Formula, Space group, Case, Functional, Remark, Result
orthorhombic Ba-Ir-Cu-In compound Ba2IrCuIn4, "Amm2, no. 38", -, SOGGA, doubtful: it includes the strain energy of another functional's geometry, formation energy -0.32 eV per atom
Na3CaYTe4, P-43m, -, GGA-PBEsol, -, volume 37.4 Å³ per atom
tetragonal SrLiTeF, "P4/nmm, no. 129", -, mBEEF, -, volume 22.4 Å³ per atom
trigonal In2Al4N5P, "P3m1, no. 156", -, HSE06, -, density of states within about 0.4 eV of the Fermi level 0.034 states/eV per atom
tetragonal Ir-Ag-Zn compound Ir2AgZn5, "I4/mmm, no. 139", -, vdW-DF3-opt1, -, density of states within about 0.2 eV of the Fermi level 0.378 states/eV per atom
tetragonal CdIn2GeP4, "I-42m, no. 121", -, MACE-MPA-0 (machine-learned potential), -, elastic constant C44 34.47 GPa; Poisson's ratio (Hill average) 0.330; longitudinal speed of sound in a polycrystal 4.735 km/s; transverse speed of sound in a polycrystal 2.387 km/s; elastic Debye temperature 272.9 K
trigonal Ti-W-Ta-Co compound TiW2TaCo8, "P3m1, no. 156", -, r²SCAN, -, net magnetic moment 1.17 μB per atom
trigonal Co-Au compound Co7Au2, "P-31m, no. 162", in the Pd7Au2 lattice, HSE06, -, theoretical band gap 0.00 eV
orthorhombic lead platinum oxide PbPtO3, "Cmcm, no. 63", -, HSE06, -, theoretical smallest direct gap 1.748 eV
triclinic C5H5NS3, "P-1, no. 2", -, rVV10, -, volume 12.2 Å³ per atom
trigonal Mg-Y-Sn compound Mg2Y3Sn, "P-3m1, no. 164", "ε_biax = +2.4% in the (0001) plane, all other strains zero", r²SCAN, -, "density of states within about 0.2 eV of the Fermi level 0.622 states/eV per atom; energy relative to the unstrained cell 12.82 meV/atom; mean in-plane stress, positive in tension 3.089 GPa"
orthorhombic vanadium tungsten oxide V2W3O12, "Pbcn, no. 60", -, GGA-PBEsol, -, volume 16.6 Å³ per atom
trigonal Cu-In-Sn compound Cu4In3Sn3, "P3m1, no. 156", -, BEEF-vdW, doubtful: it includes the strain energy of another functional's geometry, formation energy 0.06 eV per atom
orthorhombic ordered Ga0.2Al0.8N, "Imm2, no. 44", in the InAl4N5 lattice, r²SCAN, -, elastic Debye temperature 853.6 K
cubic Nb-Ru-Co-Al compound NbRuCoAl, "F-43m, no. 216", -, PBEsol+DMFT, -, largest lasting moment of a d shell in the paramagnet 0.660 μB; largest instantaneous moment of a d shell 1.685 μB; mass enhancement of the quasiparticles 1.921
CoPtRu2Si5, P3m1, -, PET-OMat-S (machine-learned potential), -, bulk modulus 168 GPa
orthorhombic tantalum hafnium oxide Ta3HfO8, "Pmmm, no. 47", -, GGA-PBEsol, doubtful: the cell isn't fully relaxed, volume 10.3 Å³ per atom
SrCaAg2O4, C2/c, -, PBEsol+D3(BJ), -, hole mass (harmonic mean over directions) 0.894 m_e
rhombohedral cobalt manganese vanadium oxide CoMn2VO6, "R3, no. 146", -, r²SCAN, doubtful: it includes the strain energy of another functional's geometry, formation energy -2.02 eV per atom
orthorhombic barium nickel oxide BaNiO2, "Cmcm, no. 63", +1.6% biaxial strain parallel to (100), r²SCAN, doubtful, hole mass (harmonic mean over directions) 1.417 m_e
rhombohedral Pb2Hg3S4Se, "R3m, no. 160", -, LDA, doubtful: it includes the strain energy of another functional's geometry, formation energy -0.36 eV per atom
orthorhombic C2H6Br5SeTa, "Cmc21, no. 36", -, r²SCAN+rVV10, -, theoretical smallest direct gap 2.253 eV
tetragonal barium silver tin phosphide Ba2Ag4Sn3P, "P-4m2, no. 115", -, PET-OMAD-S (machine-learned potential), -, elastic constant C44 5.56 GPa; Poisson's ratio (Hill average) 0.412; longitudinal speed of sound in a polycrystal 3.193 km/s; transverse speed of sound in a polycrystal 1.234 km/s; elastic Debye temperature 143.1 K
monoclinic zirconium niobium tin selenide ZrNbSn2Se8, "Pm, no. 6", -, HSE06+D3(BJ), -, theoretical band gap 0.00 eV
orthorhombic barium zirconium titanium oxide Ba3ZrTi2O9, "Pmm2, no. 25", -, GGA-PBEsol, -, volume 13.4 Å³ per atom
AgZnGaS3, Cm, -1% biaxial strain in the (001) plane, HSE06, -, volume 20.9 Å³ per atom
monoclinic Mo3PtS4Te4, "P2/m, no. 10", -, HSE06, -, theoretical band gap 0.00 eV
tetragonal ordered Au2Te0.5Se2.5, "I4/m, no. 87", -, BEEF-vdW, -, volume 22.6 Å³ per atom
cubic manganese cobalt germanide Mn2CoGe, "F-43m, no. 216", under an applied pressure of 12 GPa, mBEEF, doubtful, density of states within about 0.2 eV of the Fermi level 0.424 states/eV per atom; mean Fermi velocity 3.037 10⁵ m/s; spin polarisation near the Fermi level 99.79 %; largest spin moment on one atom 3.266 μB
orthorhombic Mn-Pt compound MnPt2, "Pnma, no. 62", -, MACE-MPA-0 (machine-learned potential), -, volume 15.2 Å³ per atom
orthorhombic Ba-Cd-Zn-Bi compound BaCdZnBi2, "Cmc21, no. 36", -, GGA-PBEsol, -, density of states within about 0.2 eV of the Fermi level 0.261 states/eV per atom
cubic lead tantalum oxide PbTaO3, "Pm-3m, no. 221", -, SevenNet-0 (machine-learned potential), -, volume 13.7 Å³ per atom